Computed values

IrPd<sub>2</sub>NiGe<sub>4</sub> (Pm, monoclinic) / PBEsol / crystal density: 10.40 g/cc / ⟨d<sub>NN</sub>⟩: 2.431 Å / length of lattice vector a: 5.589 Å / b-axis length: 3.514 Å / cell parameter along the c axis: 6.131 Å / lattice angle β of the conventional cell: 90.06 deg
NbVSi<sub>2</sub> (Cmmm, orthorhombic) / PBEsol (remark: doubtful: it includes the strain energy of another functional's geometry) / heat of formation: -0.35 eV per atom
Ba<sub>2</sub>SI<sub>2</sub> (Ibam, orthorhombic), +3% strain applied along the [010] axis / PBE / length of lattice vector a: 8.561 Å / b-axis length: 13.90 Å / cell parameter along the c axis: 7.793 Å / crystal density: 4.016 g/cc / ⟨d<sub>NN</sub>⟩: 3.232 Å / distance from barium to the closest atom in its first coordination shell: 2.989 Å
ordered Ge<sub>2.5</sub>Si<sub>0.5</sub>N<sub>4</sub> (F-43m, cubic) / PET-MAD-S 1.6 (machine-learned potential) / minimum optical phonon frequency ω<sub>min</sub> at the Γ point (imaginary modes negative): 153.0 cm^-1
SnCdO2 (P4mm), at 6 GPa / PBE+D3(BJ) / change in cell volume: -12.91 %
Ga<sub>6</sub>PAs<sub>5</sub> (Cm, monoclinic), -1.5% isotropic strain within the (001) plane / r²SCAN+D3(BJ) / harmonic mean of the directional hole effective masses: 0.135 m_e
ZrTi3Si4 (Pm) / SCAN / near-Fermi-level density of states (DOS, window half-width ≈ 0.2 eV): 0.283 states/eV per atom
TiGe<sub>2</sub> (Immm, orthorhombic) / r2SCAN / N(E<sub>F</sub>): 0.533 states/eV per atom / ⟨v<sub>F</sub>⟩: 6.312 10⁵ m/s
NaSbSeTe, atomically thin sheet, uniaxial ε = -2.4% along the shortest lattice translation / rev-vdW-DF2 / energy relative to the unstrained structure: 3.080 meV/atom / uniaxial stress (tension positive): -1.629 N/m
Sr2H3I (P-3m1), -2% uniaxial strain along [1-100] / PBE / volume: 19.9 A^3/atom
Ni (Fm-3m, cubic) / PBEsol / net magnetic moment μ: 0.62 μB/atom [experiment: saturation moment per atom 0.61 μB (fcc, 298 K)]
Ti<sub>2</sub>Rh<sub>5</sub>Ni<sub>2</sub>Al<sub>5</sub> (P4mm, tetragonal) / PBE / near-Fermi-level density of states (DOS, window half-width ≈ 0.4 eV): 0.583 states/eV per atom
W2TaReS8 (P-6m2), +1% uniaxial strain along [11-20] / PBE+D3(BJ) / cell parameter along the c axis: 23.85 Å / crystal density: 7.704 g/cc / ⟨d<sub>NN</sub>⟩: 2.413 Å / distance from tungsten to the closest atom in its first coordination shell: 2.413 Å / distance from tungsten to the furthest atom in its first coordination sphere: 2.426 Å / average lateral strain: -0.218 %
filled skutterudite CeRu₄P₁₂, at 8 GPa / r2SCAN (remark: without LO-TO splitting) / highest optical phonon frequency at Γ: 447 cm^-1
Pb8S2Se3Te3 (Pm) / PBE0@PBE / theoretical E<sub>g</sub> (direct): 1.986 eV
Be12V (I4/mmm) / PBEsol / net magnetic moment μ: 0.03 μB/atom